Calculated properties

r²SCAN run on CePt₈ (space group P3̄1m), V(Pt) (q = 0) center, at the Pt-rich extreme finished: ΔE_f = 0.15 eV
LDA run on ZrAuIn (space group F4̄3m), V(In) (q = 0) center, at the In-rich extreme finished: ΔE_f = 4.04 eV
r²SCAN run on Ti₈MoC₆Sb₂ (space group Cm), V(Sb) (q = 0) center, at the Sb-rich extreme finished: ΔE_f = 1.94 eV
r²SCAN run on Gd3Al5O12 (space group Ia-3d), neutral Al vacancy, Al-rich finished: ΔE_f = 12.05 eV